Computed values

r²SCAN gives the nitrogen–hafnium complex (NO–HfAl) in rhombohedral lanthanum aluminium oxide in R-3c, No. 167 (charge +2, C1 symmetry) a bond length r(N–O) in the defect centre of 1.534 Å and a total spin magnetic moment of 0 μ_B.

RPBE at r²SCAN's lattice predicts that the nitrogen–aluminum complex (NO–AlHf) in orthorhombic HfO<sub>2</sub> (hafnium(IV) oxide) in Pca2<sub>1</sub>, No. 29 (charge +1, at a 3-fold site of O, C1 symmetry) has a bond length r(N–O) in the defect centre of 1.430 Å and an average distance between the defect Al atom and 2 neighboring O atoms of 1.847 Å.